{"compound": "ThFeCH", "space_group": "P4₂/mmc, No. 131", "system": "element: C", "method": "r2SCAN, initial state alone", "average carbon 1s XPS binding energy (initial-state estimate) [eV]": 283.47, "largest initial-state C 1s core-level shift between any two sites [eV]": 0.00}
{"compound": "Ca3Lu2CrFe4C10", "space_group": "Amm2", "system": "element: C", "method": "r2SCAN, initial state alone", "average carbon 1s XPS binding energy (initial-state estimate) [eV]": 284.02, "largest initial-state C 1s core-level shift between any two sites [eV]": 0.37}